Simulation summary

Within DFT (LDA), neutral barium on the calcium site in Ba2SrCa (F-43m, No. 216) (relative to the pure elements, supercell of 32 atoms) is found to have a defect formation energy of 0.0 eV.